Simulation summary

PBE run on MnP-type WP(0 0 1) surface [Pnma], 12.5 Å film finished: near-Fermi-level density of states (DOS, window half-width ≈ 0.2 eV) = 0.537 states/eV per atom
rev-vdW-DF2 run on Hf2Ta3(1 0 0) surface [C2/m], 13.8 Å film finished: near-Fermi-level density of states (DOS, window half-width ≈ 0.2 eV) = 1.262 states/eV per atom
PBE run on Fe, (001) film, about 9 Å thick, with Co for the outermost Fe finished: near-Fermi-level density of states (DOS, window half-width ≈ 0.2 eV) = 1.297 states/eV per atom, degree of spin polarisation around E_F = -63.17 %, max. atomic spin moment m_s = 2.522 Bohr magnetons
PW91 run on Co, film with its surfaces parallel to the (111) planes, about 8 Å thick finished: near-Fermi-level density of states (DOS, window half-width ≈ 0.2 eV) = 0.758 states/eV per atom, degree of spin polarisation around E_F = -60.46 %, max. atomic spin moment m_s = 1.749 Bohr magnetons